{"compound": "amorphous InGaZnO4 of low density (5.53 g/cm³)", "system": "11 O atoms (those within 4 Å of the defect) at an O vacancy (charge 0; the missing O was bonded to 1 In, 1 Ga and 1 Zn; nearest metals Ga at 1.5 Å, Zn at 1.7 Å, In at 2.1 Å, Ga at 2.8 Å and Ga at 3.3 Å)", "method": "r²SCAN", "remark": "not checked against measurements; a learned potential made the glass", "average defect-induced change in the initial-state O 1s binding energy of the same atoms [eV]": 0.00}